Fe2CrO5 (C2/c) / DFT (r2SCAN) / Curie Weiss temperature: -762 K
geikielite (magnesium titanate) (R-3), Li replacing Mg, growth conditions most conducive to defect formation / r2SCAN with HSE06 band edges / formation energy with Fermi level in mid gap: 0.31 eV
MnPt3 (I4/mmm) / r2SCAN+SOC / orbital moments (spins along c, Mn): 0.028 μB / orbital moments (spins along a, Mn): 0.029 μB
orthorhombic CoMgLa (Cmcm) / DFT (r2SCAN) / Neel temperature: 456 K / magnon bandwidth: 1530 meV / fastest magnon speed: 94 km/s
X1-lanthanum oxyorthosilicate, O self-interstitial, growth conditions most conducive to defect formation / r2SCAN with HSE06 band edges / formation energy with Fermi level at valence band top (charge +2): 0.47 eV / formation energy with Fermi level at valence band top (charge +1): 0.78 eV
cubic NbGaBa2O6 (Fm-3m), Ga-on-Nb antisite, growth conditions most conducive to defect formation / r2SCAN with HSE06 band edges / formation energy with Fermi level in mid gap: 0.37 eV
rhombohedral Al7Au3Sc (R-3c), 197Au nuclear gamma resonance (NGR) spectrum / DFT (r2SCAN) / quadrupole splitting (Au): -0.68 mm/s / field gradient Vzz (Au): -6.32 ×10²¹ V/m² / field gradient's asymmetry (Au): 0.33
monoclinic IrTl3F7 (Cm) / r2SCAN+rVV10 / sizes of spin moments (with spin-orbit coupling, Ir): 0.07 μB
hexagonal AlMnLa3S7 (P63) / r2SCAN+SOC / orbital moments (spins along c, Mn): 0.007 μB / orbital moments (spins along a, Mn): 0.007 μB
rhombohedral IrY2Te (R3m) / r2SCAN+rVV10 / field gradient Vzz (Ir): 4.25 ×10²¹ V/m² / field gradient's asymmetry (Ir): 0.00 / quadrupole coupling size (Ir): 83.9 MHz / highest NQR line (Ir): 41.9 MHz
monoclinic tantalum triselenide (TaSe3) (P21/m), hole-type charge carriers / HSE06+SOC / Seebeck coefficient at 600 K (doping 1e+18 per cm³): 19 μV/K
hexagonal Zn3Fe2Ti3 (P-62m) / r2SCAN+SOC / magnetic anisotropy constant: -0.90 MJ/m³ / magnetic anisotropy energy: -0.33 meV per magnetic atom
trigonal Ga3CoLu2 (P-3m1) / r2SCAN+SOC / magnetic anisotropy constant: 0.049 MJ/m³ / magnetic anisotropy energy: 0.033 meV per magnetic atom
Cu3TaSe4(110) [P-43m]/InBr(110) [Cmcm] junction / r2SCAN+rVV10 with HSE06 band edges (remark: this method missed its lab check) / conduction offset (film less substrate): 0.26 eV
monoclinic InBiS2 (C2/c), conduction electrons / HSE06+SOC / Seebeck coefficient at 900 K (doping 1e+18 per cm³): -4 μV/K / Seebeck coefficient at 900 K (doping 1e+19 per cm³): -4 μV/K / Seebeck coefficient at 900 K (doping 1e+20 per cm³): -3 μV/K / Seebeck coefficient at 900 K (doping 1e+21 per cm³): 1 μV/K
CdP2(100) [Pna21]/BiOF(001) [P4/nmm] junction / r2SCAN+rVV10 with HSE06 band edges (remark: this method missed its lab check) / conduction offset (film less substrate): 0.95 eV
monoclinic MnBi12O20 (C2) / r2SCAN+U / rms displacement along one axis at 0 K (Bi): 0.034 Å / rms displacement along one axis at 0 K (Mn): 0.042 Å / rms displacement along one axis at 0 K (O): 0.064 Å
tetragonal AgPdNi (P4/nmm) / r2SCAN+SOC / orbital moments (spins along c, Pd): 0.019 μB / orbital moments (spins along a, Pd): 0.016 μB
Mg2CdTe3 (Cc) / r2SCAN+rVV10 / rms displacement along one axis at 0 K (Mg): 0.064 Å / rms displacement along one axis at 0 K (Cd): 0.049 Å / rms displacement along one axis at 0 K (Te): 0.044 Å
monolayer BiOCl on ZrC(100) / r2SCAN+rVV10 with HSE06 band edges (remark: this method failed a lab check: a barrier's change between two contacts, against spectra) / electron barrier: -0.427 eV
3R-molybdenum disulphide, S-on-Mo antisite, growth conditions most conducive to defect formation / r2SCAN+rVV10 with HSE06 band edges / formation energy with Fermi level in mid gap: 3.50 eV
tetragonal Ga2Pt9V (P4/mmm) / r2SCAN+SOC / magnetic anisotropy constant: 1.16 MJ/m³ / magnetic anisotropy energy: 1.3 meV per magnetic atom
trigonal BiGeTeO6 (P-31c) / DFT (r2SCAN) / electrons per atom (filled shells, Bi 6s): 1.9 / band centre from the valence band top (filled shells, Bi 6s): -10.17 eV / electrons per atom (filled shells, Bi 6p): 1.2 / band centre from the valence band top (filled shells, Bi 6p): -5.85 eV / electrons per atom (filled shells, Ge 4s): 0.6 / band centre from the valence band top (filled shells, Ge 4s): -9.73 eV
monoclinic HgAg2GeSe3S (Cm) / GW (G0W0@HSE06) / theoretical band gap: 1.18 eV